[PBE0] Cs3YAs2O6 (P-3m1): PBE0 band gap = 4.98 eV
[PBE0] Cs2Rb3Sc5O10 (C2/m): PBE0 band gap = 5.02 eV